Calculated properties

Compound & Space group & System & expt. & Functional & Remark & Result \\
\hline
TaCo6Si6 (tantalum cobalt silicide) & P6/mmm & (10-11) facet, slab thickness = 3.6 Å & - & HISS & - & calculated bandgap energy 0.00 eV \\
Cd2ZnSeTe2 & I-4m2 & (100) facet, slab thickness = 8.8 Å & - & HSE & - & EA 3.68 eV \\
Ta-Pd compound Ta4Pd & P-1 & - & - & r²SCAN & - & N(E) within ~0.4 eV of EF 0.813 states/eV per atom; Voigt–Reuss–Hill shear modulus 65.73 GPa; Hill Young's modulus EH 178.3 GPa; ν (Hill average) 0.357; longitudinal acoustic velocity (polycrystalline average) 4.317 km/s; transverse sound velocity vt of the polycrystalline aggregate 2.038 km/s \\
Sr-Cd-Ag compound SrCd6Ag4 & P-6m2 & - & - & r²SCAN & - & mean atomic volume 22.4 Å3/atom \\
SrSeO3 (strontium selenite) & Pnma & (100) facet, slab thickness = 18.7 Å & - & r2SCAN+D3(BJ)-ATM & - & VBM depth below vacuum 5.77 eV \\
Sr2AgZn & Amm2 & - & - & GGA-PBEsol & - & transverse sound velocity vt of the polycrystalline aggregate 1.671 km/s; elastic-constant Debye temperature TD 178.3 K \\
Ta-Ru compound TaRu2 & I41/amd & (001) facet, slab thickness = 18.0 Å & - & GGA-PBEsol & - & N(E) within ~0.2 eV of EF 0.933 states/eV per atom \\
Hf2TiSiC4 & P3m1 & (11-20) facet, slab thickness = 8.5 Å & - & r2SCAN+D3(BJ)+SOC & - & VBM depth below vacuum 3.68 eV \\
ZrTi2Sn2Se10 & - & neutral Ti vacancy in a sheet, 30-atom cell & - & r²SCAN & doubtful & M_tot per cell 2 μB \\
Hf6AuAs2 (hafnium gold arsenide) & P-62m & (10-10) facet, slab thickness = 6.4 Å & - & SOGGA & - & N(E) within ~0.2 eV of EF 1.140 states/eV per atom \\
Ti3TaC3 (titanium tantalum carbide) & Cmcm & - & - & HSEsol & - & mean atomic volume 11.3 Å3/atom \\
MgCd3Te4 (magnesium cadmium telluride) & P-43m & - & - & Hartree-Fock & - & calculated largest energy gap near the Fermi level 7.465 eV; calculated E_LUMO − E_HOMO 7.465 eV \\
Cu2GeSe3 (copper germanium selenide) & Cmc21 & - & Cu2GeSe3 (monoclinic): band gap = 0.78 eV & r2SCANh & - & calculated bandgap energy 0.76 eV \\
Cs2Pt3Te4 (cesium platinum telluride) & Fmmm & - & - & GGA-PBEsol & - & bulk modulus 18 GPa \\
InTe & Fm-3m & Sb substituting for In, 6.25% Sb & - & r²SCAN & - & a 6.241 Å \\
SbS2 & C2/m & two-dimensional crystal, N = 4 layers & - & HSE06+D3 & - & VBM depth below vacuum 5.14 eV \\